compound	space group	method	C44 [GPa]	Poisson's ratio ν<sub>H</sub> in the Hill approximation	longitudinal sound velocity v<sub>l</sub> (polycrystalline) [km s⁻¹]	transverse sound velocity v<sub>t</sub> of the polycrystalline aggregate [km s⁻¹]	Debye temperature from elastic constants [K]
La<sub>2</sub>AgIn<sub>3</sub>	P3m1, trigonal	PET-OMAD-S (machine-learned potential)	36.39	0.281	3.525	1.946	216.6
Ti3Co2Au3	P-62m	EAM (force field)	44.52	0.378	4.010	1.778	235.9